Compound; Space group; Functional; Remark; ΔH_mix relative to SbPS (P1) and BiPS (P1) [meV atom⁻¹]
BiSb3P4S4; P1, no. 1; optB88-vdW; doubtful: the reference from which the result counts may be unsound; 0.834
Bi3SbP4S4; P1, no. 1; HSE06+D3(BJ); doubtful: it includes the strain energy of another functional's geometry; -1.821
BiSbP2S2; P1, no. 1; PBEsol+D3(BJ); doubtful: it includes the strain energy of another functional's geometry; 15.62